DFT results

Calculations on a S–C defect pair (SO–CO) in monoclinic HfO2 [P2_1/c, #14] (charge -1, spin 1/2, on the O site with 4 Hf at a mean 2.20 Å and the O site with 3 Hf at a mean 2.08 Å, about C1 symmetry, nucleus: Hf with 5 O at 2.04 to 2.35 Å, 1 C at 2.17 Å and 1 S at 2.54 Å, 2.17 Å from the atom with the most spin) with r2SCAN on HSE06 geometries (remark: this charge is never the stable one; the isotropic part lacks core polarization) yield an A_iso(¹⁷⁷Hf) of -16.0 MHz and a ¹⁷⁷Hf anisotropic hyperfine parameter b (A∥ = a + 2b) of 1.43 MHz.
With PBEsol on HSE06 geometries, we obtain for a Sc–Sc defect pair (ScZr–ScZr) in baddeleyite (ZrO2) (charge -1, spin 1/2, about C1 symmetry, nucleus: Sc with 7 O at 2.06 to 2.27 Å, part of the defect, 2.15 Å from the atom with the most spin) (remark: not checked against measurements; this charge is never the stable one) a nuclear quadrupole coupling constant of ⁴⁵Sc of -5.55 MHz.
With ωB97M-V//ωB97X-D3(BJ), we obtain for the gas-phase protolysis WF5I + HI → WF4I2 + HF (remark: this method missed its lab check on transition metals' reaction enthalpies) an enthalpy change from reactants to products at 298 K of 48.8 kJ/mol, a ΔGr at 1 bar and 100 °C of 53.7 kJ/mol, a ΔGr at 1 bar and 200 °C of 55.4 kJ/mol, a ΔGr at 1 bar and 300 °C of 57.0 kJ/mol and a ΔGr at 1 bar and 400 °C of 58.7 kJ/mol.
With r2SCAN ΔSCF on r2SCAN+rVV10 geometries, we obtain for a C atom (in C2H5OSb; bonded to 2 H, O and C) of the adsorbed product of the step O-Sb(OEt)2* + H → O-Sb(OEt)* + EtOH (earlier: Sb(OEt)3 binds at O-H and loses OEt as EtOH) on α-cristobalite SiO2(101) with 4.9 single silanols per nm² (coverage 0.61 per nm²) (remark: not checked against measurements; the product may have lower forms; less sure, as electrons probably drifted into a level that the hole pulls down) a core-level C 1s binding-energy shift (relative to C bonded to 2 H, O and C in gaseous Sb(OEt)3) of -0.33 eV and a final-state (screening) part of the C 1s shift (relative to C bonded to 2 H, O and C in gaseous Sb(OEt)3) of -0.55 eV.
Calculations on Ag on Si's site in 3C-SiC [F-43m] (3C polytype, charge -1, spin 1, about C3v symmetry, nucleus: Si with 4 C at 1.84 to 1.90 Å, 1.84 Å from the atom with the most spin, mean of 6 alike) with PBEsol on HSE06 geometries yield a spin-up minus spin-down electron count in the atom's Voronoi cell of 0.018 electrons.
Calculations on an NbOI2-type monolayer of TaOF2 (in a form with no polar shift, on the polar form's lattice) with DFT (LDA) (remark: not checked against measurements; rough, as the gap is nearly or fully closed; it has no polar well) yield an energy change on going from the polar form to this one of 0.0 meV per 8-atom cell.
Calculations on an O atom (neighbours Ga at 1.84 Å (which has 5 O), Ga at 1.84 Å (4 O)) in a-In–Ga–Zn–O with cation ratio In:Ga:Zn = 2:3:1 (pristine, quenched model 7, 1 eV broadening, energies calibrated against the measured ZnO peak) with LAK with a full core hole on r2SCAN geometries (remark: such values missed their lab check; a learned potential made the glass) yield an onset energy of the oxygen K-edge NEXAFS spectrum at the 0.25 Mb level of 531.62 eV, an O K-edge XAS centroid (528–548 eV) of 538.52 eV, a position of the 1st of 4 absorption peaks at the O K edge of 533.7 eV, an O K-edge XAS peak position (peak 2 of 4) of 538.0 eV, an O K-edge XANES peak position (peak 3 of 4) of 540.2 eV and an O K-edge NEXAFS peak position (4th of 4) of 545.7 eV.
Calculations on the reaction Al(CH3)2Cl* → Al(CH3)Cl* + CH3* on Al/Rh-terminated RhAl(110) precovered with 7.9 CH3 per nm² (1.01 nm² cell) with harmonic transition-state theory on RPBE//rev-vdW-DF2 (remark: may be too fast, as any rise to the separated fragments isn't counted) yield a log10 γ (reaction probability per gas-phase collision with the surface, no blocking by the layer, 300 °C) of -42.8.
With DFT-r2SCAN, we obtain for an O atom (bonded to 4 In; 3.52 Å from the defect) at interstitial H (charge -1; as H on metal; nearest metals Zn at 1.6 Å, In at 2.6 Å, Zn at 2.7 Å, Ga at 3.1 Å and Zn at 3.1 Å) in amorphous In-Ga-Zn oxide (In:Ga:Zn = 5:1:6) (remark: not checked against measurements; a learned potential made the glass; usually not the lowest form at this charge; includes a lasting rearrangement of the glass; without the cell's charged background, about 0.2 eV higher per unit of positive charge; with the core hole its sign may differ) an initial-state oxygen 1s core-electron binding energy minus its mean value in the film without defects of 0.29 eV and an initial-state chemical shift of the O 1s XPS binding energy from the same atom's defect-free value of 0.13 eV.
With DFT-r2SCAN, we obtain for Ti migration along the Σ9 (221)[1-10] symmetrical tilt grain boundary in fcc Al (remark: this method missed its lab check) a Q = E_f + Em along [1-10] (E_f = 0 if no defect must form) of 1.55 eV, a Q = E_f + Em along [11-4] (E_f = 0 if no defect must form) of 1.62 eV, a change in diffusion activation energy from bulk to boundary (direction of lowest activation energy) of -0.77 eV and a segregation-corrected activation energy difference, Qgb + E_seg − Q_bulk (easiest direction) of -0.77 eV.
Calculations on the product complex of the gas-phase abstraction Ru(Me-amd)2(CO)2 + OH → Ru(CH3NC(CH3)NCH2)(Me-amd)(CO)2 + H2O (doublet; Me-amd: N,N'-dimethylacetamidinate) with PBE0-D3(BJ)//ωB97X-D3(BJ) (remark: not checked against measurements) yield an enthalpy relative to the separated reactants at 298 K of -161.7 kJ/mol.
Calculations on adsorbed SiBr2 on Sc–Si-terminated ScSi(010) (lattice constants ordered c < a < b) with detailed balance with unit sticking on r2SCAN+rVV10//rev-vdW-DF2 (remark: the same calculation in rev-vdW-DF2 missed its lab check on binding energies) yield a log10 of the thermal desorption rate constant k_des in s⁻¹ at 200 °C of -21.4, a log10 of the thermal desorption rate constant k_des in s⁻¹ at 300 °C of -14.8 and a log10 of the thermal desorption rate constant k_des in s⁻¹ at 400 °C of -10.2.